r²SCAN on HSE06 geometries predicts that a beryllium-vacancy complex in diamond (carbon) (charge -1, spin 1/2, about Cs symmetry, nucleus: C with 4 C at 1.54 to 1.55 Å, 2.45 Å from the atom with the most spin) has a Voronoi atomic spin population ρ of 0.031 electrons.

LAK on r²SCAN geometries gives substitutionally Te-doped InAlP₂ (P-4m2, 3.12% of P sites, 6.8×10²⁰ cm⁻³) (neutral dopants arranged periodically in an ordered alloy, fixed undoped r2SCAN cell, without spin-orbit interaction) (remark: not checked against measurements) a penetration of the Fermi level into the rigid conduction band of the undoped host filled with as many electrons of 0.248 eV and a N(EF) of the undoped host with rigid bands filled to the same electron concentration of 5.2e+21 per eV per cm³.

rev-vdW-DF2 predicts that substitutional Sc on the Si site 0.5 Å below the Si/Ti-terminated C54-TiSi₂(131) surface (axis convention a < b < c, Sc relaxes away from the substitutional site) (remark: this method missed its lab check on pure metals; a host atom moved far off its site) has an E_sub (Sc replacing Si, solid Sc and Si as references) of -0.35 eV and an E_segr from a like site at 4.6 Å depth to this site (negative if exothermic) of -1.32 eV.

r²SCAN+rVV10 predicts that Gd-substituted polar orthorhombic HfO₂ with Gd on 6.25% of cation sites and 1.56% of the O sites vacant to compensate it ((001) layer under equibiaxial strain of +3%, one Hf₃₀Gd₂O₆₃ special quasi-random cell, domain-wall-free switching through Pbcm with oxygen displaced across the cation layers) (remark: this method missed its lab check; real films switch at far lower fields) has an intrinsic coercive field for forward switching, from the steepest slope of the energy path of 16.9 MV/cm and an intrinsic coercive field for backward switching, from the steepest slope of the energy path of 16.3 MV/cm.

DFT (r2SCAN) predicts that the 108 O atoms in a-InGaO (In:Ga = 1:1) (defect-free, melt-quenched sample 7) (remark: such values missed their lab check; a learned potential made the glass) has a mean absolute C_Q(¹⁷O) (all sites) of 4.37 MHz, a ¹⁷O QCC C_Q (mean magnitude over the 79 oxygen atoms coordinated to 3 metal centers) of 4.98 MHz and a ¹⁷O QCC C_Q (mean magnitude over the 29 oxygen atoms coordinated to 4 metal centers) of 2.70 MHz.

DFT (r2SCAN) gives an extra Sb atom in phosphosilicate glass with one P to eight Si (charge +2, mean over cells' lowest sites) (remark: the glass is a bond-switching model) a QB(Sb) of 1.50 e and a N↑ − N↓ of 1 μ_B.

hybrid DFT (HSE06) predicts that Pd on Ga's site in β-Ga2O3 (C2/m) (charge 0, spin 1/2, on the Ga site with 6 O at a mean 2.00 Å, about C1 symmetry, nucleus: O with 2 Ga at 1.84 to 1.95 Å and 1 Pd at 2.02 Å, 2.02 Å from the atom with the most spin) has a ¹⁷O Fermi contact term of -22.4 MHz, an axial component of the ¹⁷O hyperfine tensor, (A∥ − A_iso)/2 of -5.42 MHz, an oxygen-17 quadrupole coupling constant (QCC) of 6.76 MHz, a quadrupole asymmetry parameter of 0.50, a Voronoi atomic spin population ρ of 0.028 electrons and a s-orbital spin population in the atom's PAW sphere of 0.003 electrons.

DFT (PBEsol) gives Te substituting for Cu at the Σ9 (221)[1-10] symmetric tilt grain boundary in fcc Cu (one Te atom per 0.39 nm² of boundary, pulled along its normal at 0 K with the lateral lattice held, 80-site bicrystal 5.1 Å across at its narrowest with boundaries 12 Å apart) (remark: not checked against measurements) a last normal stress before it first gives way of 9.7 GPa.

harmonic transition-state theory on optB88-vdW//rev-vdW-DF2 predicts that the reaction Cu(P(CH3)3)(acac)* → Cu(P(CH3)3)* + acac* on Al-terminated θ-CuAl2(001) precovered with 2.7 CH3CH(CH2)CH3 per nm² (1.83 nm² cell, acac: acetylacetonate) (remark: the same calculation in rev-vdW-DF2 missed its lab check on clean surfaces' barriers; the layer rearranges into a higher form than its reference, and a lower one may exist; the search may have missed a lower arrangement of the layer; no saddle, as the path falls straight to the products; may be too fast, as any rise to the separated fragments isn't counted) has a log10 of the reactive sticking coefficient at 300 °C, neglecting site blocking by the layer of 0.0.

r²SCAN+rVV10 gives the band of the Hf-N stretch of NH2 bonded to Hf (one mode per cell) at the reacting site before the step N-HfCl2(NH2)* + NH3 → N-HfCl(NH2)2* + HCl (earlier: HfCl4 binds at N-H and loses Cl as HCl, then NH3 replaces the grafted group's Cl with NH2, releasing HCl) on β-Si3N4(0001) with 6.0 NH2 and 6.0 NH per nm² (1.5 nm² cell) (remark: less sure, as it couples to atoms that were held) a contrib. of named motion to band of 75 %.

ωB97M-V/C-PCM//B3LYP-D4 predicts that Si–O bond cleavage in Si(OSiH₃)₂F-OSiH₃ (a cluster model of SiO₂) by H₂SO₄ in aqueous solution (3 additional explicit water molecules, 1 M preassociated etchant, associative pathway) (remark: this method missed its lab check) has a ΔG(separated reactants → adduct Int2) at 25 °C of 64.1 kJ mol⁻¹ and a TS3 free energy vs. free reactants (Si-O bond rupture, 25 °C) of 69.2 kJ mol⁻¹.

hybrid DFT (HSE06) predicts that a hafnium substitutional on zirconium paired with a gallium substitutional on zirconium in monoclinic zirconia (P2₁/c) (charge 0, spin 1/2, about C1 symmetry, nucleus: Hf with 7 O at 2.04 to 2.27 Å, part of the defect, 5.76 Å from the atom with the most spin) (remark: a lower, rearranged state exists; the isotropic part lacks core polarization) has a ¹⁷⁷Hf principal hyperfine coupling constant (smallest in magnitude) of -0.01 MHz, a ¹⁷⁷Hf A-tensor eigenvalue of intermediate magnitude of -0.04 MHz and a principal component of A(¹⁷⁷Hf) with the largest absolute value of -0.06 MHz.

HSE06-D3(BJ)//r²SCAN+rVV10 predicts that the ligand transfer F* + CCl4 → Cl* + CFCl3, which hands Cl to a top Sc atom (originally bonded to 5 F) on ScF₃(100) at its fivefold site (surface unit cell of 1.62 nm²) (remark: r2SCAN+rVV10 missed its lab check on barriers; the saddle may be that of another motion) has a reaction barrier with respect to the adsorbed reactant of 0.91 eV, a ΔETS (relative to the separated reactants) of 0.26 eV, an activation energy of the reverse reaction, measured from the adsorbed products of 0.61 eV and an overall barrier height with desorption, max(Ej − Ei) for state j after state i of 0.91 eV.

r²SCAN+rVV10//rev-vdW-DF2 predicts that the reaction Zr(CH3O)(MeCp)(CH3)* → Zr(CH3O)(CH3)* + (MeCp)* on Si-terminated ZrSi2(021) (axes c < a < b) (remark: this method puts whole depositions too far uphill) has an energy of reaction with all species adsorbed separately of 0.83 eV.

hybrid DFT (HSE06) predicts that near-interface N interstitial in Si₄O₅N₂/Si(001) (1.5 Å into Si, measured from interface 2, 3 Si bonds (q = +1), 2 Si bonds (q = -1)) (remark: one site in one model; shallow levels aren't counted; includes a wider rearrangement of the stack; its rebonding leaves an atom further out short of a bond; the defect moves or rebonds away from this site) has a q(EF = E_VBM), Si of 1 e and a stable defect charge at the n-type limit of the Si gap (EF = E_CBM) of -1 e.

r²SCAN+rVV10 on rev-vdW-DF2 geometries predicts that an ordered monolayer of the carboxylic acid C12H22O2 (R-COOH → RCOO* + ½ H2, R = undec-10-enyl) on clean platinum (111) surface (4.28 × 10¹⁴ molecules/cm², 2 per cell) (remark: this kind of calculation missed its lab check; such changes were mostly too negative) has a ΔΦ of -1.68 eV.